{"formula": "PdTeSe", "sg": "P21/c", "case": "+0.8% uniaxial strain along [010]", "xc": "r2SCAN+rVV10", "average DOS within approximately ±0.4 eV of the Fermi level [states/eV per atom]": 0.514, "strain energy per atom [meV per atom]": 0.143, "uniaxial normal stress (compression negative) [GPa]": 0.409}